First-principles data

GeBi2Te4 in R3m was studied in LDA, where its G_H equals 26.83 GPa, its aggregate Young's modulus Y (VRH) equals 66.30 GPa, its elastic stiffness c11 equals 84.65 GPa, its elastic stiffness c12 equals 21.71 GPa, its elastic stiffness c13 equals 28.50 GPa and its elastic stiffness c33 equals 54.75 GPa.